formula  system  theory  length of the Hf-O bond created by the reaction, measured in the product [Å]  length of the I-Zr bond created by the reaction, measured in the product [Å]
hydroxylated monoclinic ZrO2 (-111) surface with a bridging OH density of 4.5 nm⁻²  reaction HfI4 → HfI3* + I*, 1.33 nm² cell  r2SCAN+rVV10  2.04  2.95